Compound & Method & Remark & Result \\
\hline
TiN(100) (Fm-3m)/Ge2Sb2Te5(0001) (P-3m1) & r²SCAN+rVV10 & this method failed a lab check: work of separation & work of separation 0.605 J/m² \\
Ag(001)–ZnF2(110) (rutile structure) interface & r²SCAN+rVV10 with HSE06 band edges & - & electron barrier 0.979 eV \\